DFT results

With PBE0, we obtain for monoclinic AlMg6B3S12 (Pm) (remark: doubtful: it includes the strain energy of another functional's geometry) an energy relative to the composition-weighted average of Mg3B2S6 and Mg3Al2S6 in their Pnnm forms of 8.888 meV/atom.
Calculations on monoclinic Al3Mg6BS12 (Pm) with PBE+D3(BJ) (remark: doubtful: it includes the strain energy of another functional's geometry) yield an energy relative to the composition-weighted average of Mg3B2S6 and Mg3Al2S6 in their Pnnm forms of 5.819 meV/atom.
Calculations on Mg3AlBS6 (Pmn21) with DFT-PBE yield an energy relative to the composition-weighted average of Mg3B2S6 and Mg3Al2S6 in their Pnnm forms of 4.163 meV/atom.